DFT results

- Sc2Pd2Sn in P4/mbm: PBEsol E_f -0.91 eV atom⁻¹
- Cu2Al intermetallic, (10-10)-oriented film, approx. thickness: 11 Å, orientation: {211} (parent cubic basis), substitution: In for outermost Al: HSE06 calculated bandgap 0.00 eV
- Zr5RuSb3 (zirconium ruthenium antimonide) in P63/mcm, Ge-for-Sb substitution (GeSb), substituted fraction x = 1/12: BEEF-vdW (remark: doubtful: it includes the strain energy of another functional's geometry) substitution energy E_sub -0.24 eV
- AgCN4H4 in P-1, Pt-for-Ag substitution (PtAg), substituted fraction x = 1/4: r2SCAN+D3(BJ) total spin moment per cell 1 μ_B, largest on-site spin moment 0.420 μ_B
- La2Ni3P4 (lanthanum nickel phosphide) in P-4m2, neutral missing Ni atom (VNi) (site 2 of 3), cell size N_atoms = 36: HSE06 mean density of states in a window of roughly ±0.4 eV centred on EF 0.294 states/eV per atom
- CoSb2O3Br2 in P-1, two-dimensional (2D) nanosheet, number of layers: 1: HSE06 (remark: not the ground state) ionization energy 6.83 eV
- SrCa2Pt8Pd in C2/m, neutral Pd-on-Pt antisite (7-fold site), 36-atom cell, from the pure elements: HSE06 (remark: doubtful: it includes the strain energy of another functional's geometry) E_f 0.29 eV
- In2CrMnO6 in P1: r2SCAN largest on-site spin moment 3.502 μ_B
- NbMnAs in P-62m: PBEsol (remark: not the ground state) calculated bandgap 0.00 eV
- 6H-plumbous iodide in P3m1, two-dimensional (2D) nanosheet, number of layers: 1: LDA ionization energy 6.57 eV
- Sc5Pd4Al intermetallic in P4/mmm, (101)-oriented surface, 9.7 Å thin film: r2SCAN mean distance to the closest neighbouring atom 2.746 Å, geometric slab thickness excluding atomic radii 9.063 Å, smallest interatomic separation 2.659 Å
- Au8AgZn6 intermetallic in R-3: PET-OMat-S (machine-learned potential) c44 17.18 GPa, ν (Hill average) 0.397, polycrystalline P-wave velocity 2.983 km/s, polycrystalline transverse sound velocity 1.233 km/s, elastic Debye temperature θD 158.8 K
- dicadmium stannate in Pbam, Al-for-Sn substitution (AlSn), substituted fraction x = 1/4: LDA total spin moment per cell 1 μ_B, largest on-site spin moment 0.150 μ_B
- Mg2Zn3Te5 in I-4m2, (100) surface, 6.6 Å film: PBEsol ionization energy 5.21 eV
- gallium orthoniobate in I41md, (110)-oriented surface, 7.0 Å thin film: SevenNet-l3i5 (machine-learned potential) E_surf 0.75 J/m^2
- PdAg2GaF6 in P-1, (110) surface, 6.5 Å film: HSE06 (remark: doubtful: it includes the strain energy of another functional's geometry) E_surf 0.31 J/m^2
- CaPd6Cu6 intermetallic in C2/m, neutral missing Pd atom (VPd) (site 1 of 3), 26 atoms per supercell, pure elements as reference: BEEF-vdW (remark: doubtful: it includes the strain energy of another functional's geometry) E_f 1.05 eV
- Al2Ga4Te3S3 in Cm: PET-OMat-S+D3(BJ) (machine-learned potential) Hill-averaged shear modulus GH 17.09 GPa, VRH Young's modulus 42.16 GPa, maximum zone-centre phonon frequency ω_max of the modelled cell 449.9 1/cm, ν (Hill average) 0.234
- CsAuTe in Pmma, (001) surface, 14.5 Å film: PBEsol+D3(BJ) ionization energy 3.03 eV
- Sc4AuAg2In intermetallic in R-3m, neutral missing Ag atom (VAg), cell size N_atoms = 32: mBEEF mean density of states in a window of roughly ±0.4 eV centred on EF 0.747 states/eV per atom
- CdZnSeTe in Pmn21, Cu-for-Zn substitution (CuZn), substituted fraction x = 1/8: HSE06 substitution energy E_sub 1.71 eV
- SrAu2Ag2 in I4/mmm, Pb substituting for Ag, 1 in 10: HSE06 (remark: doubtful) substitution energy E_sub -0.04 eV
- CdInSbS in R3m: HSEsol calculated bandgap 0.15 eV
- RhPtAl2 intermetallic in P4/mmm: SCAN (remark: doubtful: the cell and its end members may not have kept one structure) energy of mixing ΔE_mix (reference states: RhAl and PtAl, both in space group Pm-3m) -22.06 meV/atom
- AgCuIn4 intermetallic in Cccm, neutral In-on-Ag antisite defect (InAg), 36 atoms per supercell, pure elements as reference: HSE06 (remark: doubtful: it includes the strain energy of another functional's geometry) E_f 0.72 eV
- CdZn4S3Te2 in Imm2: Stillinger-Weber (force field) Hill-averaged shear modulus GH 28.44 GPa, VRH Young's modulus 76.33 GPa, ν (Hill average) 0.342, polycrystalline P-wave velocity 4.872 km/s, polycrystalline transverse sound velocity 2.389 km/s, elastic Debye temperature θD 276.3 K
- MgPtIn intermetallic, (110)-oriented film, ~11 Å thick, outermost In replaced by Ga: HSE06 mean density of states in a window of roughly ±0.2 eV centred on EF 0.407 states/eV per atom
- AgCrTiS4 (silver chromium titanium sulfide) in P2/m, Cd-for-Ag substitution (CdAg) (site 1 of 2), substituted fraction x = 1/4: HSE03 calculated maximum bandgap in the neighbourhood of the Fermi energy 0.253 eV, calculated energy gap between occupied and unoccupied states 0.000 eV, total spin moment per cell 13 μ_B, largest on-site spin moment 2.937 μ_B
- Mg2MnSe3 in Cm, neutral Se vacancy (next to 2 Mg and 2 Mn), 30-atom cell, from the pure elements: BLYP (remark: not the ground state; doubtful: it includes the strain energy of another functional's geometry) E_f 4.02 eV
- NpSeO5, two-dimensional (2D) nanosheet: r2SCAN calculated energy gap between occupied and unoccupied states 0.868 eV
- CoNi2 in Immm, (001) surface, 14.7 Å film: PBEsol net spin moment 1.01 μB per atom
- Fe2Pt5Ni5 intermetallic in C2/m, neutral missing Ni atom (VNi) (next to 4 Ni and 8 Pt), cell size N_atoms = 36: r2SCAN mean density of states in a window of roughly ±0.4 eV centred on EF 0.809 states/eV per atom, spin polarization near the Fermi level -56.31 %, total spin moment per cell 36.42 μ_B, largest on-site spin moment 3.373 μ_B